First-principles data

wurtzite AlN (space group P6₃mc), nearest-neighbor V_N–Ca_Al pair, charge -1, spin 1/2, about C1 symmetry, nucleus: Al with 4 N at 1.89 to 1.91 Å, 3.02 Å from the atom with the most spin
functional: HSE06
remark: the isotropic part lacks core polarization
smallest-magnitude principal component of A(²⁷Al): 12.4 MHz
intermediate-magnitude principal value of the ²⁷Al hyperfine tensor: 12.6 MHz
principal ²⁷Al hyperfine coupling of largest magnitude: 16.1 MHz